First-principles data

[DFT (PBEsol)] Hg2Zn3Se2STe2 (P1), Cm-type order, 46% pairs of dissimilar atoms: a-axis lattice constant = 4.185 angstrom, unit-cell edge length b = 7.287 angstrom, c-axis lattice parameter = 9.393 angstrom, theoretical density = 6.604 g/cm^3, average nearest-neighbor distance ⟨dNN⟩ = 2.482 angstrom
[r2SCAN meta-GGA] iron oxide Fe3O4 (Cmcm), at a pressure of 5 GPa (remark: not the ground state): a-axis lattice constant = 2.850 angstrom, unit-cell edge length b = 9.614 angstrom, c-axis lattice parameter = 9.764 angstrom, theoretical density = 5.747 g/cm^3, average nearest-neighbor distance ⟨dNN⟩ = 2.013 angstrom, shortest Fe–neighbor distance in the first coordination shell = 1.972 angstrom; vs observed: Fe3O4 (spinel, Fd-3m) at ambient pressure: density 5.24 g/cm³ (293 K)
[HSE06+D3] SiHBr3 (P63): a-axis lattice constant = 7.214 angstrom, c-axis lattice parameter = 7.329 angstrom, theoretical density = 2.702 g/cm^3, average nearest-neighbor distance ⟨dNN⟩ = 1.904 angstrom, shortest Si–neighbor distance in the first coordination shell = 1.466 angstrom, d_max from Si to its first coordination shell = 1.466 angstrom
[HSE06+D3] Li2TeI6 (R-3): a-axis lattice constant = 7.290 angstrom, c-axis lattice parameter = 21.03 angstrom, theoretical density = 4.647 g/cm^3, average nearest-neighbor distance ⟨dNN⟩ = 2.941 angstrom